r2SCAN+D3(BJ)-ATM predicts that the (10-10) MgPdF6 surface [R-3] (d_slab = 5.8 Å) has a surface energy of 1.19 J/m2.
WC gives the (11-20) CaLaPd4Ga2 surface [P-6m2] (d_slab = 10.9 Å) a work function Φ of 3.32 eV.
MACE-MPA-0 (machine-learned potential) predicts that B_{N} (next to 6 W) in W2MoN3 [P-6m2] (1/12 substitution) has a substitution energy E_sub of 0.85 eV.
MACE-MPA-0 (machine-learned potential) gives Ta5Pd [Cmmm] an elastic Debye temperature θD of 237.6 K.
TASK gives neutral Vac_{Y} (next to 8 Cu and 4 Si) in Y2Cu3Si [Fmmm] (simulation box of 36 atoms) a density of electronic states g(E) within roughly 0.4 eV on either side of the Fermi level of 0.473 states/eV per atom.
r²SCAN gives Fe_{Si} in ditantalum silicide [I4/mcm] (1/8 substitution) a lattice constant a of 6.177 Å, a lattice constant c of 5.020 Å, an average distance from the dopant site to its 10 nearest neighbors of 2.563 Å and a per-atom volume change ΔV/V0 of -0.298 %.
HSE gives Be3Mn4Si3O12S [P-43n] (remark: not the ground state) a magnetic moment per atom of 0.87 μ_B/atom.
GGA-PBEsol gives the (110) V4Pt5Au surface [P4/mmm] (d_slab = 3.8 Å) a surface energy of 2.55 J/m2.
r²SCAN gives the (100) surface of YRh2Zn4 [P42/mnm] (3.7 Å film) a surface energy of 1.48 J/m2.
HISS gives the (11-20) Ga5PAs3Sb surface [R3m] (d_slab = 8.1 Å) a computed Eg (direct) of 2.181 eV.
r²SCAN gives neutral Vac_{Ir} in IrIn5 [I4/mcm] (simulation box of 24 atoms) an average outward movement of the atoms coordinating the defect site of -0.001 Å and a largest atomic shift in the host crystal of 0.144 Å.
HISS gives the (100) surface of Zn5S2SeTe2 [I-4m2] (8.1 Å film) (remark: doubtful: it includes the strain energy of another functional's geometry) a surface energy of 0.34 J/m2.